{"compound": "LaScTa2O8", "space_group": "C2", "method": "DFT (r2SCAN)", "minimum first-shell coordination distance d_min of Sc [Å]": 2.167, "maximum distance from Sc to its first-shell neighbors [Å]": 2.542}
{"compound": "SrCaO2", "space_group": "P4/mmm", "system": "8 GPa", "method": "rigid-ion Morse (force field)", "remark": "without LO-TO splitting", "highest optical phonon frequency at Γ [cm-1]": 550}
{"compound": "Ga4BAs5", "space_group": "I-4m2", "method": "GFN1-xTB (tight binding)", "C44 [GPa]": 40.85, "isotropic Poisson ratio (VRH)": 0.289, "empirical Vickers hardness estimate [GPa]": 5.183, "polycrystalline longitudinal elastic wave velocity v_l [km/s]": 4.763, "v_t (polycrystal) [km/s]": 2.593, "Debye temperature Θ_D from the average sound velocity [K]": 309.1}
{"compound": "ScYIr4", "space_group": "F-43m", "method": "N12-SX", "calculated E_gap [eV]": 0.00}
{"compound": "AgCu5", "space_group": "P4/mmm", "system": "under uniaxial strain of -0.75% in the [110] direction", "method": "DFT (r2SCAN)", "remark": "doubtful: the k-mesh, or the interpolation on it, may be too coarse", "strain energy per atom [meV per atom]": 0.285, "uniaxial stress σ (positive in tension) [GPa]": -0.723}
{"compound": "V3PtS3Se5", "space_group": "P3m1", "system": "in the unit cell of Sn3PtS3Se5", "method": "r2SCAN+rVV10", "N(E) within ~0.4 eV of E_F [states/eV per atom]": 0.655, "spin polarization near E_F [%]": 76.88, "highest spin moment of any atom [Bohr magnetons]": 1.603}
{"compound": "AcBr2I", "space_group": "Cmcm", "method": "DFT (r2SCAN)", "bulk modulus B_0 [GPa]": 28}
{"compound": "InGaSeS", "space_group": "Pm", "method": "HLE16", "hole effective mass m_h* harmonically averaged over directions [m_0]": 1.066}
{"compound": "CsNaCd2As2", "space_group": "P-3m1", "method": "TASK", "CBM effective mass [m_0]": 0.09}
{"compound": "HfTaNi2Ge4", "space_group": "P4mm", "method": "DFT (r2SCAN)", "ρ_calc [g cm⁻³]": 10.46, "nearest-neighbor distance averaged over all atoms [Å]": 2.529, "cell length a [Å]": 3.719, "lattice parameter c [Å]": 8.805, "average distance from the Ta site to its 12 nearest neighbors [Å]": 2.813}
{"compound": "IrAgCu2Al4", "space_group": "P3m1", "method": "DFT-PBEsol", "remark": "without LO-TO splitting", "highest optical phonon frequency at Γ [cm-1]": 362}
{"compound": "Ti6ZnGa", "space_group": "Pm-3", "method": "BEEF-vdW", "N(E) within ~0.2 eV of E_F [states/eV per atom]": 0.871}
{"compound": "MgTa2S6", "space_group": "C2/m", "method": "MS0", "CBM effective mass [m_0]": 1.29}
{"compound": "MoRuGe", "space_group": "P-6m2", "method": "PBEsol+SOC", "calculated E_gap [eV]": 0.00}
{"compound": "CaFe2Al3", "space_group": "P4/mmm", "system": "+2.25% [110]/[001] shear strain", "method": "DFT (LDA)", "N(E) within ~0.2 eV of E_F [states/eV per atom]": 1.091, "spin polarization near E_F [%]": -37.92, "highest spin moment of any atom [Bohr magnetons]": 1.338}
{"compound": "HfSnS4", "space_group": "C2/c", "method": "SOGGA", "CBM effective mass [m_0]": 0.59}
{"compound": "BaCaZnTe3", "space_group": "Cmcm", "method": "hybrid DFT (HSE06)", "volume [Å³ per atom]": 33.8}
{"compound": "Sc4AsSbPBi", "space_group": "P2/m", "method": "DFT (r2SCAN)", "ρ_calc [g cm⁻³]": 5.553, "nearest-neighbor distance averaged over all atoms [Å]": 2.824, "cell length a [Å]": 6.969, "cell length b [Å]": 4.022, "lattice parameter c [Å]": 6.979, "β angle of the conventional unit cell [°]": 109.5}
{"compound": "BaCaGa", "space_group": "I4mm", "method": "DFT (r2SCAN)", "N(E) within ~0.2 eV of E_F [states/eV per atom]": 0.740, "mean Fermi speed [10⁵ m/s]": 4.095, "Drude plasma energy ħω_p averaged over directions [eV]": 3.472, "unscreened plasma energy in the basal plane [eV]": 3.749, "ω_p ∥ c [eV]": 2.836, "orientation-averaged ρλ product [10⁻¹⁶ Ω m²]": 20.59}
{"compound": "KAgPbF6", "space_group": "P312", "method": "DFT-PBEsol", "remark": "doubtful", "direction-averaged optical dielectric constant": 2.432, "long-wavelength refractive index n_∞ averaged over polarisation directions": 1.559}
{"compound": "CsKWO2F4", "space_group": "Cm", "system": "-1.5% biaxial strain in the (001) plane", "method": "HSE06+BSE", "binding energy of the first direct exciton [eV]": 3.226}
{"compound": "BaPbLu4O8", "space_group": "Amm2", "method": "DFT-PBEsol", "bulk modulus B_0 [GPa]": 128}
{"compound": "LuZr2NbO8", "space_group": "I-4", "method": "r2SCANh", "calculated direct band gap [eV]": 5.016}
{"compound": "hexagonal tungsten carbide", "system": "under uniaxial strain of +1.6% in the [0001] direction", "method": "DFT-PBEsol", "calculated E_gap [eV]": 0.00, "lab value": "unstrained WC (P-6m2): band gap = 0 eV (a metal, no gap)"}